Computed values

α-WB was studied in TASK (remark: not checked against measurements), where its G/A (ballistic) across (001) equals 0.564 ×10¹⁵ S/m², its G/A (ballistic) across (100) equals 0.776 ×10¹⁵ S/m², its G/A (ballistic) across (110) equals 0.750 ×10¹⁵ S/m², its G/A (ballistic) across (101) equals 0.771 ×10¹⁵ S/m², its G/A (ballistic) across (111) equals 0.749 ×10¹⁵ S/m² and its orientation-averaged ballistic conductance per unit area equals 0.711 ×10¹⁵ S/m².
Within TASK, AlLuSi (space group Cmcm) (remark: not checked against measurements) is found to have a G/A (ballistic) across (001) of 0.367 ×10¹⁵ S/m², a G/A (ballistic) across (100) of 0.513 ×10¹⁵ S/m², a G/A (ballistic) across (010) of 0.275 ×10¹⁵ S/m², a G/A (ballistic) across (110) of 0.487 ×10¹⁵ S/m², a G/A (ballistic) across (101) of 0.462 ×10¹⁵ S/m² and a G/A (ballistic) across (011) of 0.357 ×10¹⁵ S/m².
Within r2SCAN+SOC, WPt2 (space group Immm) (remark: not checked against measurements) is found to have a G/A (ballistic) across (111) of 0.989 ×10¹⁵ S/m² and an orientation-averaged ballistic conductance per unit area of 0.799 ×10¹⁵ S/m².
Within PBEsol, InNi2Lu2 (space group Cmmm) (a < b setting) (remark: not checked against measurements) is found to have a G/A (ballistic) across (001) of 0.554 ×10¹⁵ S/m², a G/A (ballistic) across (100) of 0.640 ×10¹⁵ S/m², a G/A (ballistic) across (010) of 0.328 ×10¹⁵ S/m², a G/A (ballistic) across (110) of 0.636 ×10¹⁵ S/m², a G/A (ballistic) across (101) of 0.685 ×10¹⁵ S/m² and a G/A (ballistic) across (011) of 0.559 ×10¹⁵ S/m².